Simulation summary

compound, space group, system, method, remark, result, experiment
Ba8Sr6Ir, No. 148, "neutral strontium vacancy, 30 atoms per supercell", HSE06, -, D(E) averaged from about 0.4 eV below to about 0.4 eV above EF 1.040 states/eV per atom, -
CoPdNi4, No. 156, "(11-20)-oriented surface, t_film = 7.6 Å", r2SCAN, doubtful: it includes the strain energy of another functional's geometry, surface energy 2.1 J/m^2, -
GeSi4, I41/a, -, rev-vdW-DF2, -, calculated widest DOS gap near the Fermi level EF 0.668 eV; calculated gap between the highest occupied and lowest unoccupied levels 0.668 eV, "Si0.8Ge0.2 (alloy, amorphous): optical gap = 1.62 eV (film, hydrogenated (a-Si1-xGex:H), glow discharge)"
Sc5Pt4Sn, No. 123, -, r2SCAN, -, unit cell dimension a 3.282 Å; unit cell dimension c 17.46 Å, -